Computed values

With GAM, we obtain for a neutral La vacancy in LaPdIn (P31m) (27-atom cell) a density of states within about 0.4 eV of the Fermi level of 0.804 states/eV per atom.